DFT results

| Formula | System | Functional | Remark | Result |
|---|---|---|---|---|
| near-interface Si dangling bond backed by three O, SiO2 on Si0.5Ge0.5(001) strained to Si | 3.6 Å into the amorphous SiO2 from interface 2, total charge 0, reaction: Si• + H2 → Si-H + H | r²SCAN+rVV10 | one path at one site in one model; the same calculation in HSE06 missed its lab check | IS energy referenced to the separated reactants, neutral dangling bond and gas-phase H2 -0.10 eV; energy of the transition state with respect to the neutral dangling bond plus free H2 0.37 eV; energy of the reaction-path end point relative to the neutral dangling bond and H2 at infinite separation 0.29 eV; reaction energy from isolated reactants to isolated products 0.42 eV |
| a Si dangling bond (backed by two Si and one O) near the interface of SiO2 on Si(001) | 1.2 Å into the Si from interface 1, total charge 0, reaction: Si• + H2 → Si-H + H | r²SCAN | one path at one site in one model; the released atom ends up bonded, not free; the same calculation in HSE06 missed its lab check | IS energy referenced to the separated reactants, neutral dangling bond and gas-phase H2 0.08 eV; energy of the transition state with respect to the neutral dangling bond plus free H2 0.93 eV; energy of the reaction-path end point relative to the neutral dangling bond and H2 at infinite separation -0.34 eV; reaction energy from isolated reactants to isolated products 1.02 eV |
| Al3≡N• dangling bond near the Al2O3/Al0.25Ga0.75N(0001) interface | 1.1 Å into the Al0.25Ga0.75N from interface 2, the N face, (000-1), of Al0.25Ga0.75N against Al2O3, total charge 0, reaction: N• + H2 → N-H + H | HSE | one path at one site in one model; the start was held apart, and is no minimum; the H2 is bound to the site; the released atom ends up bonded, not free; not checked against measurements | IS energy referenced to the separated reactants, neutral dangling bond and gas-phase H2 0.60 eV |
| near-interface N dangling bond back-bonded to two Si for Si3N4 on polar Al0.25Ga0.75N faces | 3.3 Å into the amorphous Si3N4 from interface 2, the N face, (000-1), of Al0.25Ga0.75N against Si3N4, total charge 0, reaction: N• + H2 → N-H + H | HSE | one path at one site in one model; the released atom ends up bonded, not free; an end point may not be fully relaxed; the reactants have a lower arrangement; not checked against measurements | IS energy referenced to the separated reactants, neutral dangling bond and gas-phase H2 0.59 eV |
| a C dangling bond (backed by three C) near the interface of SiO2 on diamond(111) | 0.7 Å into the diamond from interface 1, total charge 0, reaction: C• + H2 → C-H + H | HSE | one path at one site in one model; not checked against measurements | IS energy referenced to the separated reactants, neutral dangling bond and gas-phase H2 0.08 eV; energy of the transition state with respect to the neutral dangling bond plus free H2 0.67 eV; energy of the reaction-path end point relative to the neutral dangling bond and H2 at infinite separation 0.10 eV; reaction energy from isolated reactants to isolated products 0.04 eV |
| near-interface Ge dangling bond with two Si and one Ge back-bonds at SiO2 on strain-relaxed Si0.25Ge0.75(001) | 1.4 Å into the Si0.25Ge0.75 from interface 1, total charge 0, reaction: Ge• + H2 → Ge-H + H | r²SCAN | one path at one site in one model; the released atom ends up bonded, not free; the same calculation in HSE06 missed its lab check | IS energy referenced to the separated reactants, neutral dangling bond and gas-phase H2 0.14 eV; energy of the transition state with respect to the neutral dangling bond plus free H2 1.50 eV; energy of the reaction-path end point relative to the neutral dangling bond and H2 at infinite separation 0.37 eV; reaction energy from isolated reactants to isolated products 1.57 eV |
| Ga3≡N• dangling bond near the Si3N4/GaN(1-100) interface | 1.0 Å into the GaN from interface 2, total charge 0, reaction: N• + H2 → N-H + H | r²SCAN | one path at one site in one model; the start was held apart, and is no minimum; not checked against measurements | IS energy referenced to the separated reactants, neutral dangling bond and gas-phase H2 1.02 eV |
| Si3≡C• dangling bond near the SiO2/4H-SiC polar-face interfaces, model 3 | 0.7 Å into the 4H-SiC from interface 2, the C face, (000-1), of 4H-SiC against SiO2, total charge 0, reaction: C• + H2 → C-H + H | RPBE | one path at one site in one model; the same calculation in HSE06 missed its lab check | IS energy referenced to the separated reactants, neutral dangling bond and gas-phase H2 0.36 eV; energy of the transition state with respect to the neutral dangling bond plus free H2 0.64 eV; energy of the reaction-path end point relative to the neutral dangling bond and H2 at infinite separation 0.56 eV; reaction energy from isolated reactants to isolated products 0.28 eV |
| dangling bond on a Si atom back-bonded to two Si atoms and one Ge atom near the interface of nitrided SiO2 with Si0.75Ge0.25(110) pseudomorphically strained to Si | 0.6 Å into the Si0.75Ge0.25 from interface 1, total charge 0, reaction: Si• + H2 → Si-H + H | HSE | one path at one site in one model; the released atom ends up bonded, not free; an end point may not be fully relaxed; this method missed its lab check | IS energy referenced to the separated reactants, neutral dangling bond and gas-phase H2 0.29 eV; reaction energy from isolated reactants to isolated products 1.10 eV |
| silicon dangling bond with two Si neighbors and one O neighbor, near the interface between Si(001) and HfSiO4 | 0.7 Å into the Si from interface 1, the upper (001) face of Si against HfSiO4, total charge 0, reaction: Si• + H2 → Si-H + H | RPBE | one path at one site in one model; the released atom ends up bonded, not free; the same calculation in HSE06 missed its lab check | IS energy referenced to the separated reactants, neutral dangling bond and gas-phase H2 0.43 eV; energy of the transition state with respect to the neutral dangling bond plus free H2 0.96 eV; reaction energy from isolated reactants to isolated products 1.24 eV |
| threefold-coordinated Si atom with one dangling bond and three Si neighbours, near the interface between Al2O3 and Si(001) | 0.9 Å into the Si from interface 1, the upper (001) face of Si against Al2O3, total charge 0, reaction: Si• + H2 → Si-H + H | r²SCAN+rVV10 | one path at one site in one model; the bonds that change differ from those named; the released atom ends up bonded, not free; the same calculation in HSE06 missed its lab check | IS energy referenced to the separated reactants, neutral dangling bond and gas-phase H2 0.22 eV; energy of the transition state with respect to the neutral dangling bond plus free H2 1.17 eV; energy of the reaction-path end point relative to the neutral dangling bond and H2 at infinite separation -0.36 eV; reaction energy from isolated reactants to isolated products 1.48 eV |
| Ga3≡N• dangling bond near the Al2SiO5/GaN(0001) interface | 1.1 Å into the GaN from interface 2, the N face, (000-1), of GaN against Al2SiO5, total charge 0, reaction: N• + H2 → N-H + H | HSE | one path at one site in one model; the start was held apart, and is no minimum; the released atom ends up bonded, not free; not checked against measurements | IS energy referenced to the separated reactants, neutral dangling bond and gas-phase H2 0.75 eV |
| trivalent Si center back-bonded to two N atoms and one O atom near the Si(001)/Si2N2O interface | 3.4 Å into the amorphous Si2N2O from interface 2, total charge 0, reaction: Si• + H2 → Si-H + H | r²SCAN+rVV10 | one path at one site in one model; the released atom ends up bonded, not free; not checked against measurements | IS energy referenced to the separated reactants, neutral dangling bond and gas-phase H2 0.22 eV; energy of the transition state with respect to the neutral dangling bond plus free H2 1.01 eV; reaction energy from isolated reactants to isolated products 0.96 eV |
| DB_In (back bonds to 2 As + 1 O) near the HfO2/InAs interface on the In-terminated (001) face of InAs | 0.3 Å into the InAs from interface 1, the upper cation-terminated (001) face of InAs against HfO2, total charge 0, reaction: In• + H2 → In-H + H | HISS | one path at one site in one model; the released atom ends up bonded, not free; not checked against measurements | IS energy referenced to the separated reactants, neutral dangling bond and gas-phase H2 0.18 eV; energy of the transition state with respect to the neutral dangling bond plus free H2 1.66 eV; energy of the reaction-path end point relative to the neutral dangling bond and H2 at infinite separation 1.30 eV; reaction energy from isolated reactants to isolated products 1.83 eV |
| three-coordinated Si defect (2 × Si, 1 × O neighbors) near the interface of Si(001) with a SiO2/Hf0.5Zr0.5O2 stack, SiO2 next to the Si | 0.5 Å into the Si from interface 4, the lower (001) face of Si against SiO2, total charge 0, reaction: Si• + H2 → Si-H + H | HSE | one path at one site in one model; the released atom ends up bonded, not free; this method missed its lab check | IS energy referenced to the separated reactants, neutral dangling bond and gas-phase H2 -0.11 eV; energy of the transition state with respect to the neutral dangling bond plus free H2 0.93 eV; energy of the reaction-path end point relative to the neutral dangling bond and H2 at infinite separation -0.49 eV; reaction energy from isolated reactants to isolated products 0.89 eV |
| a Si dangling bond (backed by two Si and one Ge) near the interface of HfO2/SiO2 on Si0.75Ge0.25(001) strained to Si | 0.4 Å into the Si0.75Ge0.25 from interface 1, the upper (001) face of Si0.75Ge0.25 against SiO2, total charge 0, reaction: Si• + H2 → Si-H + H | LC-ωPBE | one path at one site in one model; the released atom ends up bonded, not free; the same calculation in HSE06 missed its lab check | IS energy referenced to the separated reactants, neutral dangling bond and gas-phase H2 -0.19 eV; energy of the transition state with respect to the neutral dangling bond plus free H2 1.05 eV; reaction energy from isolated reactants to isolated products 0.93 eV |
| a Ge dangling bond (backed by three Ge) near the interface of GeO2 on Ge(001) | 1.5 Å into the Ge from interface 2, total charge 0, reaction: Ge• + H2 → Ge-H + H | HISS | one path at one site in one model; the released atom ends up bonded, not free; the reactants have a lower arrangement; not checked against measurements | IS energy referenced to the separated reactants, neutral dangling bond and gas-phase H2 0.25 eV |
| Si(001)/Si4O5N2 system | Si dangling bond (backed by three Si, a centre of the Pb family) near the interface, 0.9 Å into the Si from interface 1, total charge 0, reaction: Si• + H2 → Si-H + H | HSE | one path at one site in one model; the released atom ends up bonded, not free; the reactants have a lower arrangement; this method missed its lab check | IS energy referenced to the separated reactants, neutral dangling bond and gas-phase H2 0.74 eV |
| threefold-coordinated Si atom with one dangling bond and three Si neighbours, near the interface between HfO2 and Si(001) | 0.6 Å into the Si from interface 1, the upper (001) face of Si against HfO2, total charge 0, reaction: Si• + H2 → Si-H + H | LC-ωPBE | one path at one site in one model; the released atom ends up bonded, not free; the same calculation in HSE06 missed its lab check | IS energy referenced to the separated reactants, neutral dangling bond and gas-phase H2 0.35 eV; energy of the transition state with respect to the neutral dangling bond plus free H2 1.42 eV; energy of the reaction-path end point relative to the neutral dangling bond and H2 at infinite separation 0.70 eV; reaction energy from isolated reactants to isolated products 1.10 eV |
| Ga3≡N• dangling bond near the Al2O3/GaN(0001) interface | 1.1 Å into the GaN from interface 2, the N face, (000-1), of GaN against Al2O3, total charge 0, reaction: among the atoms of N• + H2, a step that breaks N-H and forms N-H | LC-ωPBE | one path at one site in one model; the dangling bond's spin starts on another atom; not checked against measurements | IS energy referenced to the separated reactants, neutral dangling bond and gas-phase H2 0.20 eV; energy of the reaction-path end point relative to the neutral dangling bond and H2 at infinite separation 0.20 eV; reaction energy from isolated reactants to isolated products -0.38 eV |
| •Ga≡N3 defect near the SiO2/GaN(1-100) interface | 0.7 Å into the GaN from interface 1, total charge 0, reaction: Ga• + H2 → Ga-H + H | r²SCAN+rVV10 | one path at one site in one model; not checked against measurements | IS energy referenced to the separated reactants, neutral dangling bond and gas-phase H2 0.29 eV; reaction energy from isolated reactants to isolated products 1.27 eV |
| As DB with one Al, one Ga and one In back bond near the Al2O3/As-terminated In0.5Ga0.5As(001) interface | 1.1 Å into the In0.5Ga0.5As from interface 1, the upper As-terminated (001) face of In0.5Ga0.5As against Al2O3, total charge 0, reaction: As• + H2 → As-H + H | r²SCAN+rVV10 | one path at one site in one model; the released atom ends up bonded, not free; not checked against measurements | IS energy referenced to the separated reactants, neutral dangling bond and gas-phase H2 0.22 eV; energy of the transition state with respect to the neutral dangling bond plus free H2 0.90 eV; energy of the reaction-path end point relative to the neutral dangling bond and H2 at infinite separation -0.09 eV; reaction energy from isolated reactants to isolated products 1.79 eV |
| threefold-coordinated Ge atom with one dangling bond and three Ge neighbours, near the interface between Al2O3 and Ge(001) | 0.6 Å into the Ge from interface 2, the lower (001) face of Ge against Al2O3, total charge 0, reaction: Ge• + H2 → Ge-H + H | LC-ωPBE | one path at one site in one model; the released atom ends up bonded, not free; an end point may not be fully relaxed; not checked against measurements | IS energy referenced to the separated reactants, neutral dangling bond and gas-phase H2 0.16 eV; energy of the transition state with respect to the neutral dangling bond plus free H2 1.43 eV; reaction energy from isolated reactants to isolated products 1.28 eV |
| three-coordinated Si bonded to one Ge, one O and one Si near the interface of HfO2/SiO2 on Si0.5Ge0.5(001) biaxially strained to Si | 0.4 Å into the Si0.5Ge0.5 from interface 4, the lower (001) face of Si0.5Ge0.5 against SiO2, total charge 0, reaction: Si• + H2 → Si-H + H | HISS | one path at one site in one model; the released atom ends up bonded, not free; the same calculation in HSE06 missed its lab check | IS energy referenced to the separated reactants, neutral dangling bond and gas-phase H2 -0.15 eV; energy of the transition state with respect to the neutral dangling bond plus free H2 0.84 eV; reaction energy from isolated reactants to isolated products 0.81 eV |